* cubic Li10B14O25Cl2 [F23]: r2SCAN maximum thickness-shear-mode (TSM) coupling coefficient k² 0.2 %, largest effective e31 of a substrate-clamped film 0.12 C m⁻², max. energy harvesting FoM 0.2 GPa
* orthorhombic KVO6S [P212121]: r2SCAN maximum thickness-shear-mode (TSM) coupling coefficient k² 0.5 %, largest effective e31 of a substrate-clamped film 0.09 C m⁻², max. energy harvesting FoM 0.11 GPa
* TlTbP2Se6 [P21]: r2SCAN+rVV10 and r2SCAN maximum thickness-shear-mode (TSM) coupling coefficient k² 0.5 %, largest effective e31 of a substrate-clamped film 0.11 C m⁻², max. energy harvesting FoM 0.13 GPa
* triclinic SnAg2BaTeS3 [P1]: r2SCAN+rVV10 and r2SCAN maximum thickness-shear-mode (TSM) coupling coefficient k² 13.1 %, largest effective e31 of a substrate-clamped film 0.99 C m⁻², max. energy harvesting FoM 5.7 GPa
* tetragonal MgAgYF6 [P42nm]: r2SCAN maximum thickness-shear-mode (TSM) coupling coefficient k² 0.5 %, largest effective e31 of a substrate-clamped film 0.13 C m⁻², max. energy harvesting FoM 0.3 GPa
* hexagonal Y3WO9B [P63]: r2SCAN maximum thickness-shear-mode (TSM) coupling coefficient k² 5.1 %, largest effective e31 of a substrate-clamped film 0.72 C m⁻², max. energy harvesting FoM 3.8 GPa
* orthorhombic Ga5P3Te2S [Pmm2]: r2SCAN maximum thickness-shear-mode (TSM) coupling coefficient k² 1.0 %, largest effective e31 of a substrate-clamped film 0.15 C m⁻², max. energy harvesting FoM 0.22 GPa
* half-Heusler NiLuSb [F-43m]: r2SCAN maximum thickness-shear-mode (TSM) coupling coefficient k² 0.9 %, largest effective e31 of a substrate-clamped film 0.37 C m⁻², max. energy harvesting FoM 0.78 GPa